We ran r2SCAN+rVV10 on recoil-free γ-ray resonance absorption by tin-119 in Cl6NaSnTi (C2/c) and found that its Sn isomer shift relative to CaSnO3 or SnO2 is 4.34 mm/s, its QS(Sn) is 0.17 mm/s, its electric field gradient V_zz at Sn is -2.01 ×10²¹ V/m² and its EFG asymmetry parameter η at the Sn site is 0.20.
We ran r2SCAN on recoil-free γ-ray resonance absorption by tin-119 in Ga6SnZn (P-1) and found that its Sn isomer shift relative to CaSnO3 or SnO2 is 2.57 mm/s, its QS(Sn) is 1.03 mm/s, its electric field gradient V_zz at Sn is -12.4 ×10²¹ V/m² and its EFG asymmetry parameter η at the Sn site is 0.03.
When recoil-free γ-ray resonance absorption by tin-119 in Fe8Sn (I4/mmm) is calculated with r2SCAN, the Sn isomer shift relative to CaSnO3 or SnO2 is 1.46 mm/s and the QS(Sn) is 0.01 mm/s.
When recoil-free γ-ray resonance absorption by tin-119 in O6SnSr2V (P21/c) is calculated with r2SCAN, the Sn isomer shift relative to CaSnO3 or SnO2 is 0.05 mm/s, the QS(Sn) is -0.68 mm/s, the electric field gradient V_zz at Sn is 8.11 ×10²¹ V/m² and the EFG asymmetry parameter η at the Sn site is 0.23.
When the 119Sn Mössbauer spectrum of Ba2In2SnBi4 (C2/m) is calculated with r2SCAN+rVV10, the Sn isomer shift relative to CaSnO3 or SnO2 is 3.14 mm/s, the QS(Sn) is 0.87 mm/s, the electric field gradient V_zz at Sn is -10.4 ×10²¹ V/m² and the EFG asymmetry parameter η at the Sn site is 0.25.
We ran r2SCAN on recoil-free γ-ray resonance absorption by tin-119 in CuScSe3Sn (P21/m) and found that its Sn isomer shift relative to CaSnO3 or SnO2 is 3.67 mm/s, its QS(Sn) is 0.40 mm/s, its electric field gradient V_zz at Sn is -4.65 ×10²¹ V/m² and its EFG asymmetry parameter η at the Sn site is 0.46.
We ran r2SCAN+rVV10 on the 119Sn Mössbauer spectrum of CsAuSnS3 (C2/m) and found that its Sn isomer shift relative to CaSnO3 or SnO2 is 1.41 mm/s, its QS(Sn) is -1.12 mm/s, its electric field gradient V_zz at Sn is 12.4 ×10²¹ V/m² and its EFG asymmetry parameter η at the Sn site is 0.76.
When the 119Sn Mössbauer spectrum of Ba2Au4In3Sn (P-4m2) is calculated with r2SCAN, the Sn isomer shift relative to CaSnO3 or SnO2 is 2.11 mm/s, the QS(Sn) is 0.81 mm/s, the electric field gradient V_zz at Sn is -9.78 ×10²¹ V/m² and the EFG asymmetry parameter η at the Sn site is 0.00.